Ru(CH3C(CH)C(CH2)CH3)(CO)3 adsorbed on Ru(10-11)
functional: rev-vdW-DF2
remark: some starts fell apart, so it may be short-lived
net atoms-in-molecules (AIM) charge of the adsorbate: -1.35 e
ΔΦ (after minus before adsorption) at one adsorbate per 1.59 nm²: -0.07 eV
upper end of the adsorbate's harmonic vibrational spectrum: 3054 cm⁻¹

ZrCl4 adsorbed on bare TiN(111), ending in Ti, coverage 1.08 per nm², intact
functional: r2SCAN+rVV10
remark: partly dissociated, with a bond stretched by over 18%; may include a change of the slab's magnetic state; the slab's magnetism is unchecked; the slab's magnetism is probably much exaggerated; at best metastable, as a reacted form is lower in r2SCAN+rVV10
net QTAIM charge of the adsorbate: -2.59 e
Δφ upon adsorption: -1.08 eV
modulus of the adsorbate's Hirshfeld-projected spin magnetic moment: 0.65 μB

cyclic C(CH$_3$)CH$_2$CH$_2$CH$_2$CHCH adsorbed on the Mo(110) surface
functional: rev-vdW-DF2
net atoms-in-molecules (AIM) charge of the adsorbate: -0.86 e
ΔΦ (after minus before adsorption) at one adsorbate per 1.12 nm²: -0.90 eV
upper end of the adsorbate's harmonic vibrational spectrum: 3005 cm⁻¹

AlHCp adsorbed on Al-terminated RuAl(100)
functional: rev-vdW-DF2
net atoms-in-molecules (AIM) charge of the adsorbate: 0.16 e
ΔΦ (after minus before adsorption) at one adsorbate per 1.07 nm²: -0.15 eV
upper end of the adsorbate's harmonic vibrational spectrum: 3138 cm⁻¹

adsorbed CH$_3$N(CH$_3$)CH$_2$CHN(CH$_3$)CH$_3$ on Si-terminated CoSi$_2$(111)
functional: rev-vdW-DF2
net atoms-in-molecules (AIM) charge of the adsorbate: -0.47 e
ΔΦ (after minus before adsorption) at one adsorbate per 1.12 nm²: -1.95 eV
upper end of the adsorbate's harmonic vibrational spectrum: 3046 cm⁻¹

Rh(CH2CHCH2)3 adsorbed on Rh(111) precovered with 3.8 NH per nm², 1.57 nm² cell
functional: rev-vdW-DF2
net atoms-in-molecules (AIM) charge of the adsorbate: -0.17 e
work function shift upon adsorption: -0.15 eV
upper end of the adsorbate's harmonic vibrational spectrum: 3116 cm⁻¹

Co(CO)3 adsorbed on Co/Si-terminated CoSi(100)
functional: rev-vdW-DF2
remark: some starts fell apart, so it may be short-lived
net atoms-in-molecules (AIM) charge of the adsorbate: -0.68 e
ΔΦ (after minus before adsorption) at one adsorbate per 1.17 nm²: 0.62 eV
upper end of the adsorbate's harmonic vibrational spectrum: 2007 cm⁻¹

PH$_3$ adsorbed on Si(100)-(2×1) with one OH and one H per dimer, all OH on the same side of the row, adsorbed as the whole molecule, 0.85 per square nanometre
functional: r2SCAN+rVV10
net QTAIM charge of the adsorbate: 0.05 e
vacuum level shift upon adsorption: -0.09 eV

BuSH adsorbed on Co(0001), with a full layer of H in fcc hollows, adsorbed as the whole molecule, 1.19 per square nanometre
functional: r2SCAN+rVV10
net QTAIM charge of the adsorbate: -0.01 e
Δφ upon adsorption: 0.04 eV
modulus of the adsorbate's Hirshfeld-projected spin magnetic moment: 0.00 μB

Br2 adsorbed on Si0.5Ge0.5(100)-(2×1), with one H on each dimer atom, coverage 0.82 per nm², intact
functional: r2SCAN+rVV10
remark: one random arrangement of the alloy; at best metastable, as a reacted form is lower in r2SCAN+rVV10
net QTAIM charge of the adsorbate: -0.18 e
vacuum level shift upon adsorption: 0.45 eV

CH$_2$CCHCCH$_2$ adsorbed on the Ni/Si termination of NiSi(111)
functional: rev-vdW-DF2
net atoms-in-molecules (AIM) charge of the adsorbate: -2.92 e
ΔΦ (after minus before adsorption) at one adsorbate per 1.16 nm²: -0.60 eV
upper end of the adsorbate's harmonic vibrational spectrum: 2984 cm⁻¹

SiH2(NHtBu)2 adsorbed on fluorinated monoclinic HfO2(-111), with 18.3 F per nm², adsorbed as the whole molecule, 0.76 per square nanometre
functional: r2SCAN+rVV10
remark: the surface is metastable, as it has a lower form; a bond of the surface opens
net QTAIM charge of the adsorbate: 0.19 e
vacuum level shift upon adsorption: -0.70 eV

Cl$_2$ on an AlN(0001) slab with NH$_2$ on three out of four top Al atoms and NH$_3$ on the others, adsorbed as the whole molecule, 1.00 per square nanometre
functional: r2SCAN+rVV10
remark: the slab has an unscreened polarization field
net QTAIM charge of the adsorbate: -0.32 e
vacuum level shift upon adsorption: 1.59 eV

Ir(CH$_2$CHCH$_2$)(CO)$_3$ on H-precovered Ir(211) (5.5 H/nm²), 1.82 nm² of surface per periodic cell
functional: rev-vdW-DF2
remark: an adsorbed state may be short-lived; only a state on top of the layer, and a chemisorbed one may have been missed; it may split as it lands
net atoms-in-molecules (AIM) charge of the adsorbate: -0.01 e
work function shift upon adsorption: -0.11 eV
upper end of the adsorbate's harmonic vibrational spectrum: 3132 cm⁻¹

CH$_3$CH(C)NCHCNCCH on Ni(111)
functional: rev-vdW-DF2
net atoms-in-molecules (AIM) charge of the adsorbate: -1.12 e
ΔΦ (after minus before adsorption) at one adsorbate per 0.85 nm²: -0.96 eV
upper end of the adsorbate's harmonic vibrational spectrum: 3024 cm⁻¹

WF$_6$ adsorbate on a clean bixbyite Y$_2$O$_3$(111) slab, adsorbed as the whole molecule, 0.52 per square nanometre
functional: r2SCAN+rVV10
net QTAIM charge of the adsorbate: -0.56 e
vacuum level shift upon adsorption: 0.74 eV

AlEt3 adsorbed on α-quartz SiO2(0001) with 9.7 geminal silanols per nm², adsorbed as the whole molecule, 0.70 per square nanometre
functional: r2SCAN+rVV10
net QTAIM charge of the adsorbate: 0.06 e
vacuum level shift upon adsorption: 0.21 eV

Si$_2$H$_6$ adsorbed on the Si-terminated C54-TiSi$_2$(111) surface precovered with 8.8 Si atoms/nm², 1.36 nm² of surface per periodic cell
functional: rev-vdW-DF2
net atoms-in-molecules (AIM) charge of the adsorbate: -0.04 e
work function shift upon adsorption: -0.03 eV
upper end of the adsorbate's harmonic vibrational spectrum: 2154 cm⁻¹

AlMe3 adsorbed on GaN(0001), with NH2 on three in four of the top Ga atoms and NH3 on the rest, adsorbed as the whole molecule, 0.95 per square nanometre
functional: r2SCAN+rVV10
remark: the slab has an unscreened polarization field
net QTAIM charge of the adsorbate: 0.00 e
vacuum level shift upon adsorption: 1.02 eV

SiH2(NEt2)2 adsorbed on β-Si3N4(0001) with 6.0 NH2 and 6.0 NH per nm², coverage 0.67 per nm², intact
functional: r2SCAN+rVV10
net QTAIM charge of the adsorbate: -0.01 e
vacuum level shift upon adsorption: 0.03 eV

MeOH adsorbed on hydroxylated wurtzite ZnO(0001), with 5.6 bridging OH per nm², adsorbed as the whole molecule, 0.92 per square nanometre
functional: r2SCAN+rVV10
remark: the slab has an unscreened polarization field; a bond of the surface opens
net QTAIM charge of the adsorbate: -0.02 e
vacuum level shift upon adsorption: 0.44 eV

SiF$_2$ adsorbed on hydroxylated anatase TiO$_2$(001) with 4.7 × 10¹⁴ terminal OH per cm², adsorbed as the whole molecule, 0.78 per square nanometre
functional: r2SCAN+rVV10
remark: the gap nearly closes, so it's sensitive to the cell and method; the real surface's reconstruction is left out; a bond of the surface opens
net QTAIM charge of the adsorbate: 1.63 e
vacuum level shift upon adsorption: -0.41 eV

HCl adsorbed on fluorinated hexagonal La2O3(0001), with 15.0 F per nm², coverage 0.83 per nm², intact
functional: r2SCAN+rVV10
remark: one of several forms of this termination; the surface is metastable, as it has a lower form; at best metastable, as a reacted form is lower in r2SCAN+rVV10
net QTAIM charge of the adsorbate: 0.02 e
vacuum level shift upon adsorption: -0.01 eV

Si(OEt)4 adsorbed on bare bixbyite In2O3(111), adsorbed as the whole molecule, 0.56 per square nanometre
functional: r2SCAN+rVV10
net QTAIM charge of the adsorbate: 0.13 e
vacuum level shift upon adsorption: -0.66 eV

CH* on mixed Ru/Si-terminated RuSi(110) (CsCl structure)
functional: rev-vdW-DF2
net atoms-in-molecules (AIM) charge of the adsorbate: -1.06 e
ΔΦ (after minus before adsorption) at one adsorbate per 0.97 nm²: -0.12 eV
upper end of the adsorbate's harmonic vibrational spectrum: 3014 cm⁻¹

CH$_2$C adsorbed on the Al/Sc termination of Al$_3$Sc(111)
functional: rev-vdW-DF2
net atoms-in-molecules (AIM) charge of the adsorbate: -1.49 e
ΔΦ (after minus before adsorption) at one adsorbate per 1.16 nm²: -0.19 eV
upper end of the adsorbate's harmonic vibrational spectrum: 3031 cm⁻¹

(2,4-dimethylpentadienyl)(ethylcyclopentadienyl)ruthenium adsorbed on amorphous Si2N2O with 1.7 NH2, 3.4 OH and 3.4 NH per nm², coverage 0.85 per nm², intact
functional: r2SCAN+rVV10
remark: one small patch, and a learned potential made the glass; the surface is metastable, as it has a lower form
net QTAIM charge of the adsorbate: 0.02 e
vacuum level shift upon adsorption: -0.42 eV